Computed values

N on O's site in amorphous In-Ga oxide (In:Ga = 1:5), at an O site originally bonded to Ga at 1.83 Å, Ga at 1.85 Å, In at 2.13 Å
functional: DD-PBE0
remark: a learned potential made the glass; not checked against measurements, and a related check on crystals missed; a single hole may be bound too weakly; one site in one model
effective correlation energy U: 0.84 eV

silver at the coincidence-lattice interface of copper (111) with the oxygen-terminated (0001) face of α-quartz SiO2, 0.66 nm² of interface per solute atom, surface cell ratio 4:1, relative rotation 0°, residual SiO2 strain 2.8% / 2.8%
functional: r²SCAN
remark: this method missed its lab check; an idealized interface, with no sites tried inside the SiO2; the conductor would break within itself first; the bare oxygen-rich face may have a lower form
Rice-Wang change in the work of separation per solute atom (negative if embrittling) (solute on the Cu fracture surface): -0.61 eV
change in the work of separation per area (solute on the Cu fracture surface): -0.15 J/m²

bare Mo(110) versus bare amorphous Al2O3, initial uptake of MoCl5 with no inhibitor, gas-phase precursor at a pressure of 10 Pa
functional: transition-state theory on rev-vdW-DF2//r²SCAN+rVV10 (no better than guessing on published processes)
remark: this method missed its lab check on sticking probabilities; first steps on ideal surfaces, not a film's selectivity; one patch of a glass that a learned potential made; the limits are for a further step that takes 1 s or no time; this approach missed its lab check on selectivity; uptake on Mo(110) may be too high; uptake on bare Al2O3 may be too high
lower limit of log10 of the uptake rate on Mo(110) over that on bare Al2O3 (550 °C): 0.0
upper limit of log10 of the uptake rate on Mo(110) over that on bare Al2O3 (550 °C): 1.1

zinc-blende AlP, silicon interstitial (Si_i), +2 charge state, 1 × 10²⁰ defects per cm³, at 300 K within the relaxation time approximation, excluding scattering by free carriers
functional: r²SCAN + T-matrix and Boltzmann transport
remark: this method missed its lab check on dopants that give free carriers; the defect's scattering is probably a little low; rough, as an atom is too loosely held to be harmonic
phonon frequency (below which 50% of the heat is carried): 3.4 THz
phonon mean free path (below which 50% of the heat is carried): 75 nm

wurtzite CoO(0001) with 5.7 bridging OH per nm² (a model of cobalt's native oxide), reaction O-H* + Hf(OiPr)4 → O-Hf(OiPr)3* + iPrOH (Hf(OiPr)4 = tetraisopropoxohafnium), 1.40 nm² cell, gas at 10 Pa
functional: transition-state theory on rev-vdW-DF2//r²SCAN+rVV10
remark: this method missed its lab check on sticking probabilities; this method nearly closes the oxide's gap
log10 of the reverse rate constant in s⁻¹ (250 °C): 12.2
log10 of the reaction probability per collision (250 °C): 0.0

H⁻ formation from gas-phase SnH(CF3)⁻ by neutral loss of Sn(CF3)
functional: ωB97M-V//ωB97X-D3(BJ)
remark: not checked against measurements
dissociation energy at 0 K: 3.55 eV

a-SiO2 terminated by OH at an areal density of 4.1 nm⁻², band of the symmetric C-H stretch of CH3 bonded to N (3 modes per cell) at the reacting site before the step O-H* + O-Hf(NEtMe)3* → (O)2Hf(NEtMe)2* + HNEtMe (earlier: Hf(NEtMe)4 binds at O-H and loses NEtMe as HNEtMe), cell area 1.5 nm²
functional: GGA-PBEsol
remark: not checked against measurements; one small patch, and a learned potential made the glass
infrared intensity (per cell, field normal to the surface): 10 km/mol

CH3CH(CH3)CH3 adsorbed on the N/Ti-terminated TiN(100) surface
functional: rev-vdW-DF2
zero-point energy change on adsorption: 0 eV
net Bader charge on the adsorbate: -0.04 e
work function change on adsorption (one adsorbate per 1.07 nm²): -0.19 eV
highest harmonic wavenumber of the adsorbate: 3001 cm-1

gas-phase reaction ZrCl4(AsH3)⁻ → ZrCl4⁻ + AsH3
functional: ωB97M-V//ωB97X-D3(BJ)
remark: not checked against measurements
dissociation energy at 0 K: 0.23 eV

FeB-type YNi, r2SCAN-relaxed structure, b < c < a
functional: HSE
ballistic conductance per area (across the (111) plane): 0.527 ×10¹⁵ S/m²

dipolar dissociation (DD) channel e⁻ + NiO(OH) → O⁻ + [Ni(OH)]⁺ + e⁻ (gas phase)
functional: B2GP-PLYP-D3(BJ)//ωB97X-D3(BJ)
remark: not checked against measurements
thermochemical threshold energy at 0 K: 10.59 eV

the reaction Ni(dmap)2(g) + 1/3 Si3H8(g) → NiSi(s) + 2 CH3N(CH3)CH2C(CH3)O(g) + 7/3 H2(g), dmap: 1-dimethylamino-2-propoxide
functional: ωB97M(2) with measured sublimation enthalpies and rev-vdW-DF2's formation energy of the solid
remark: the same calculation in ωB97M-V missed its lab check
reaction enthalpy at 298 K: 0.32 eV

β-Si3N4(0001) surface terminated with 6.0 NH2 and 6.0 NH per nm², band of the N-H stretch of weakly hydrogen-bonded NH bonded to two Si (mixed with the N-H stretch of hydrogen-bonded NH bonded to two Si; one mode per cell) at the reacting site after the step Mo(CO)6 → Mo(CO)5* + CO, cell area 1.5 nm²
functional: rev-vdW-DF2
remark: not checked against measurements; the product may have lower forms
infrared intensity (per cell, field normal to the surface): 6.9 km/mol

diamond cubic Si, molybdenum interstitial (Mo_i), 1 × 10²⁰ neutral defects per cubic centimeter
functional: PBEsol (partly with r²SCAN force constants) + T-matrix and Boltzmann transport
remark: the same calculation in r2SCAN missed its lab check; from a small supercell, whose images affect the defect strongly
mean phonon-defect scattering rate (1 THz): 0.43 ns⁻¹
mean phonon-defect scattering rate (1.5 THz): 2.6 ns⁻¹
mean phonon-defect scattering rate (2 THz): 10 ns⁻¹
mean phonon-defect scattering rate (3 THz): 120 ns⁻¹
mean phonon-defect scattering rate (4 THz): 150 ns⁻¹
mean phonon-defect scattering rate (6 THz): 210 ns⁻¹

wurtzite AlN (P63mc), As on N's site, in the growth that favours it most, with chemical potentials relative to the elements of -1.25 eV for As and -3.26 eV for N
functional: r²SCAN with HSE06 band edges
remark: not checked against measurements
formation energy with Fermi level at valence band top (charge +2): 1.52 eV
formation energy with Fermi level at valence band top (charge +1): 2.26 eV
formation energy with Fermi level at valence band top (charge 0): 3.69 eV
formation energy with Fermi level at valence band top (charge -1): 9.44 eV
formation energy with Fermi level at valence band top (charge -2): 15.59 eV
formation energy with Fermi level in mid gap: 3.69 eV

monoclinic As2Se3 (P2_1/c), carbon substituting for arsenic (CAs), site 4e (3 × Se, mean bond length 2.42 Å)
functional: r²SCAN+rVV10 with HSE06 band edges
remark: this method missed its lab check on levels
zero phonon line (hole capture at charge -1): 1.41 eV
relaxation energy (hole capture at charge -1): 0.16 eV
mean phonon energy (hole capture at charge -1): 33 meV
classical barrier to nonradiative capture (hole capture at charge -1): 2.42 eV
emission width at 300 K (hole capture at charge -1): 0.23 eV

cubic Ni3Si (Pm-3m), vacancy-mediated Si self-diffusion jump, jump vector (1, 0, 0) in fractional coordinates, jump length 3.46 Å
functional: PBEsol + a wind-force scattering model
remark: the same calculation in r2SCAN missed its lab check; may be far off, as the crystal has few carriers; not relaxed in its magnetic state; the calculated sign isn't robust; its sign is often wrong in transition metals
electron-wind coefficient K, the wind's effective charge times the resistivity (negative if pushed along the electron flow) (current along the jump): 54 μΩ cm

the gas-phase dissociative ionization e⁻ + InMe(acac) → InMe + acac⁺ (rearranged) + 2 e⁻, acac: acetylacetonato
functional: B2GP-PLYP-D3(BJ)//ωB97X-D3(BJ)
remark: not checked against measurements
thermochemical threshold energy at 0 K: 10.79 eV

attack of NH3(aq) that breaks the Si–N bond of Si(NH2)2(OH)-NHSiH3 (a cluster representing silicon nitride), associative pathway, 3 additional explicit waters, etchant concentration 1 mol/L
functional: LC-ωPBE-D3(BJ)/SMD//B3LYP-D4
remark: this method missed its lab check; ωB97M-V's Si-N barriers are far below those from measured etch rates
Gibbs energy barrier at 25 °C (largest rise from the reactants or any minimum reached first): 84.3 kJ/mol
log10 of the Eyring rate per bond in s⁻¹ (25 °C, 1 mol/L of etchant): -2.0

the gas-phase protolysis Ga(C2H5)3 + CH3OH → Ga(C2H5)2(CH3O) + C2H6
functional: PW6B95-D3(BJ)//ωB97X-D3(BJ)
remark: the same calculation in ωB97M-V missed its lab check on activation energies
activation enthalpy at 298 K (from separated reactants, singlet path): 31.3 kJ/mol

transition state in the aqueous oxidation of the Ge-H bond of GeH(GeH3)2-H (a cluster model of germanium) by HO2⁻, 4 further explicit waters, etchant at 1 mol/L, one-step oxidation; at this point: Ge-O forms, H-O forms, Ge-H breaks and O-O breaks
functional: ωB97M-V/SMD//B3LYP-D4
remark: probably too high, as this functional overestimates saddles with a long O-O bond
Ge-H Wiberg bond order (bond to the leaving group): 0.61
intrinsic atomic orbital charge on the central Ge: 0.17 e
intrinsic atomic orbital charge on the leaving H: 0.07 e
Ge-O Wiberg bond order (forming bond): 0.16

O3≡Si• dangling bond near the SiO2/Si0.75Ge0.25(001) interface, with the Si0.75Ge0.25 pseudomorphically strained to Si, 3.6 Å into the a-SiO2 from interface 2
functional: TASK
remark: one site in one model; shallow levels aren't counted
stable charge across the gap of Si0.75Ge0.25: 0.00 e

elementary step CH3CH(CH2)NC* + * → CH3C(CH2)NC* + H* on Ni(111)
functional: rev-vdW-DF2
remark: this method missed its lab check
activation barrier from the adsorbed reactant: 0.52 eV

the reaction CH2NH* → CH2N* + H* on Si/Ti-terminated C54-TiSi2(131) (axes a < b < c)
functional: harmonic transition-state theory on r²SCAN+rVV10//rev-vdW-DF2
remark: the same calculation in rev-vdW-DF2 missed its lab check on barriers
log10 of the forward rate constant in s⁻¹ (200 °C): -1.9
log10 of the forward rate constant in s⁻¹ (300 °C): 0.8
log10 of the forward rate constant in s⁻¹ (400 °C): 2.7
log10 of the backward rate constant in s⁻¹ (300 °C, per site at unit coverages): -2.7
log10 of the reaction probability per collision from the gas (300 °C): 0.0

Co(0001) at full monolayer H* coverage on fcc sites, (dimethylamino)trimethylsilane adsorbed, 0.84 nm² supercell, gas pressure 10 Pa
functional: transition-state theory on r²SCAN+rVV10
remark: not checked against measurements; another reaction may be faster
log10 of the equilibrium fractional coverage by the intact molecule, ignoring reactions (250 °C): -7.2

dissociative (e,2e) ionization of gas-phase RuI(CO)4 to CO⁺ and neutral RuI(CO)3
functional: PBE0-D3(BJ)//ωB97X-D3(BJ)
remark: not checked against measurements
thermochemical threshold energy at 0 K: 15.23 eV

Mo(110) with half a monolayer of O adsorbed at three-fold hollows in a (2×1) pattern, surface Mo atom (bonded to H, O and 10 Mo, and to O of the adsorbate; 1.1 Å below the adsorbate-free surface's top heavy atom) beside the adsorbed product of the step MeOH → OMe* + H* (MeOH dissociates at a bond to H), adsorbed at a surface density of 0.89 × 10¹⁴ per cm²
functional: RPBE ΔSCF on r²SCAN+rVV10 geometries
remark: the product may have lower forms
core-level Mo 3d5/2 binding energy (from the Fermi level, calibrated to one measured line): 228.19 eV
core-level Mo 3d5/2 binding-energy shift (relative to the substrate's own line): 0.29 eV

gaseous AlMe2(StBu)⁻, doublet, anion of: (tert-butanethiolato)dimethylaluminium
functional: ωB97X-D3(BJ)
Hirshfeld charge on the Al atom: 0.11 e
Hirshfeld charge on each methyl ligand: -0.34 e
Hirshfeld charge on the tert-butanethiolato ligand: -0.44 e
Hirshfeld spin population on the Al atom: 0.69
Hirshfeld spin population on each methyl ligand: 0.07
Hirshfeld spin population on the tert-butanethiolato ligand: 0.15

isolated copper adatom on an unsupported phosphorene monolayer
functional: HSE
remark: such sites, shapes and spins missed their lab check
net spin moment (charge +1): 0.0 μB
distance from the Cu atom to its nearest neighbour, P (charge +1): 2.23 Å
height of the Cu atom above the sheet's outer atomic plane (charge +1): 1.05 Å
Bader charge of the Cu atom (charge +1): 0.40 e
net spin moment (charge 0): 1 μB
distance from the Cu atom to its nearest neighbour, P (charge 0): 2.23 Å

a C dangling bond (backed by three Si) with added NH2 near the interface of SiO2 on the polar faces of 4H-SiC, 0.9 Å into the 4H-SiC from interface 2, the C face, (000-1), of 4H-SiC against SiO2
functional: r²SCAN
remark: one site in one model; one charge is only metastable; a lower structure may be missing; the same calculation in HSE06 missed its lab check
transition level above valence band of 4H-SiC (+2/+1): -0.26 eV

the gas-phase reaction Pb(OMe)2 → PbH(OMe) + HCHO
functional: ωB97M-V in PySCF
remark: not checked against measurements; the saddle lies below the separated products
activation enthalpy at 298 K (one step): 121.7 kJ/mol

fcc copper(111) electrodes sandwiching roughly 15 Å of melt-quenched TaN, E_min of 3 small samples, layers bottom to top, close-packed rows parallel, leads mutually aligned
functional: r²SCAN
remark: a learned potential made the glass
mean Bader charge of the interlayer's Ta atoms: 1.77 e
mean Bader charge of the interlayer's N atoms: -1.68 e